Within MN15, rhombohedral KTlC2O6 (space group R-3) is found to have a calculated band gap of 5.46 eV. Within MVS, monoclinic SnSiSSe3 (space group P21/m) (keeping the SnGeSSe3 lattice) is found to have a calculated band gap of 1.33 eV. orthorhombic Mg2TiO4 (space group Imma) was studied in HSE06, where its calculated band gap equals 5.19 eV. Within rev-vdW-DF2, trigonal InSbSSe2 (space group P3m1) (-0.5% uniaxial strain parallel to [11-20]) is found to have a calculated band gap of 0.33 eV. orthorhombic RbKC2O2 (space group Cmcm) (+3% [010] uniaxial strain, lateral dimensions fixed) was studied in PBEsol, where its calculated band gap equals 2.15 eV. Within HSE06, tetragonal HfAgZn6 (space group P4/mmm) is found to have a calculated band gap of 0.00 eV. Pd4B (space group R-3m) was studied in HSE06, where its calculated band gap equals 0.00 eV. cubic Sc2RhCu (space group Fm-3m) was studied in HSE06, where its calculated band gap equals 0.00 eV. Within revM11, monoclinic Cu2HgSiSeS2Te (space group Cm) (+3% [001] uniaxial strain, lateral dimensions fixed) is found to have a calculated band gap of 5.63 eV. Within r2SCAN50, tetragonal CaCdMo2O8 (space group I-4) is found to have a calculated band gap of 7.42 eV. triclinic Cu4P3S4 (space group P-1) was studied in PBEsol+D3(BJ), where its calculated band gap equals 0.99 eV. Within HSE06, rhombohedral BiFeO3 (space group R3c) (+2% equibiaxial strain in (11-20), other strain components zero) (remark: doubtful: the k-points may have missed a band edge, or a crossing of bands) is found to have a calculated band gap of 3.59 eV. Within M06-SX, trigonal In2Al6Sb5As3 (space group P3m1) ((0001) plane strained biaxially by -1.5%) is found to have a calculated band gap of 0.47 eV. Within LDA, triclinic C12H16NiO2S8 (space group P-1) (under an applied pressure of 4 GPa) is found to have a calculated band gap of 0.45 eV. monoclinic Ag2CdGeTe3S (space group Cm) (Cm configuration, 50% heteroatomic pairs) was studied in HSE06, where its calculated band gap equals 0.99 eV. triclinic Sn4SiCGe4 (space group P1) (under an applied pressure of 4 GPa) was studied in vdW-DF-cx, where its calculated band gap equals 0.15 eV.